DFT results

When Cu6Eu2P5 (I4/mmm) is calculated with r²SCAN, the occupied P 3p band center relative to the Fermi level is -4.67 eV.
When Sn3Sb2Te (Fddd) is calculated with r²SCAN+rVV10, the occupied Sb 5p band center relative to the Fermi level is -2.97 eV, the number of electrons in occupied 5s states per Te atom is 1.8, the occupied Te 5s band center relative to the Fermi level is -11.54 eV, the number of electrons in occupied 5p states per Te atom is 4.2 and the occupied Te 5p band center relative to the Fermi level is -3.14 eV.
We ran r²SCAN on Eu2Ni12P7 (P-6) and found that its occupied P 3p band center relative to the Fermi level is -5.17 eV.
We ran r²SCAN on C3S3Ti2Zr4 (C2/c) and found that its occupied S 3p band center relative to the Fermi level is -5.08 eV.
When K2Ni2Se4U (P-1) is calculated with r²SCAN, the occupied U 5f band center relative to the Fermi level is -0.82 eV, the number of electrons in occupied 4p states per Se atom is 4.7 and the occupied Se 4p band center relative to the Fermi level is -3.47 eV.
We ran r²SCAN+rVV10 on SeTe3Y4 (Cmmm) and found that its occupied Se 4p band center relative to the Fermi level is -5.42 eV.
When LaNi2P2Sc (P-3m1) is calculated with r²SCAN, the occupied Ni 3d band center relative to the Fermi level is -2.11 eV, the number of electrons in occupied 3p states per P atom is 4.0 and the occupied P 3p band center relative to the Fermi level is -3.97 eV.
When Bi2La6Sb3Se (C2/m) is calculated with r²SCAN+rVV10, the occupied Bi 6p band center relative to the Fermi level is -2.07 eV, the number of electrons in occupied 5s states per Sb atom is 1.5, the occupied Sb 5s band center relative to the Fermi level is -9.03 eV, the number of electrons in occupied 5p states per Sb atom is 3.7, the occupied Sb 5p band center relative to the Fermi level is -2.23 eV and the number of electrons in occupied 4p states per Se atom is 4.6.
When CuRbS3Sc (Cmcm) is calculated with r²SCAN, the occupied S 3p band center relative to the Fermi level is -2.39 eV.
When CuS4SbSn (Imma) is calculated with r²SCAN, the occupied Sb 5s band center relative to the Fermi level is -8.23 eV, the number of electrons in occupied 5p states per Sb atom is 2.3, the number of electrons in occupied 3p states per S atom is 4.7 and the occupied S 3p band center relative to the Fermi level is -3.68 eV.
We ran r²SCAN on Sc4GaC2Sb (P-6m2) and found that its occupied C 2p band center relative to the Fermi level is -2.09 eV, its number of electrons in occupied 5s states per Sb atom is 1.7, its occupied Sb 5s band center relative to the Fermi level is -9.67 eV, its number of electrons in occupied 5p states per Sb atom is 3.6 and its occupied Sb 5p band center relative to the Fermi level is -3.21 eV.
When Br2Cs3I5In2 (I4/mmm) is calculated with r²SCAN+rVV10, the occupied I 5p band center relative to the Fermi level is -3.00 eV, the number of electrons in occupied 4p states per Br atom is 5.6 and the occupied Br 4p band center relative to the Fermi level is -3.11 eV.
We ran r²SCAN on Hf2Zr4C3S3 (C2/c) and found that its occupied S 3p band center relative to the Fermi level is -5.34 eV.
When PtS3Se2Y6 (C2/m) is calculated with r²SCAN, the occupied S 3p band center relative to the Fermi level is -5.35 eV.
When MnRb3Sc3Te8 (R-3m) is calculated with r²SCAN+rVV10, the occupied Te 5s band center relative to the Fermi level is -10.50 eV, the number of electrons in occupied 5p states per Te atom is 4.8 and the occupied Te 5p band center relative to the Fermi level is -2.07 eV.
We ran r²SCAN+rVV10 on CuIn2Se4 (I-4) and found that its occupied Se 4p band center relative to the Fermi level is -2.52 eV.